Simulation summary

According to r2SCAN, Ti3N2 (space group R-3c) has an E_form of -1.6 eV per atom.
At the r²SCAN+rVV10 level, celestine (SrSO4) (space group Pnma) shows an E_form of -2.5 eV per atom. When it is measured, the formation enthalpy is -1453.1 kJ/mol (298 K).
According to HSE06, KLa2NbO6 (space group C2/m) has an E_form of -3.1 eV per atom.
According to r2SCAN, Pt2In3 (space group P-3m1) has an E_form of -0.6 eV per atom.
At the r2SCAN level, Pt5InP (space group P4/mmm) shows an E_form of -0.5 eV per atom.
According to r2SCAN, PaSc2Fe (space group Cmcm) has an E_form of 0.0 eV per atom.
At the r2SCAN level, AgAlTe2 (space group P-4m2) shows an E_form of -0.4 eV per atom.
At the r2SCAN level, ordered BaHf0.5Ti0.5O3 (space group P4/mmm) shows an E_form of -3.5 eV per atom.
At the r2SCAN level, Ga3O3N (space group R-3m) shows an E_form of -1.6 eV per atom.
At the r²SCAN+U level, CdCo2O4 (space group Fd-3m) shows an E_form of -1.3 eV per atom.
At the r2SCAN level, TbCu2Al3 (space group P6/mmm) shows an E_form of -0.5 eV per atom.
At the r2SCAN level, Th2IrAu (space group Fm-3m) shows an E_form of -0.7 eV per atom.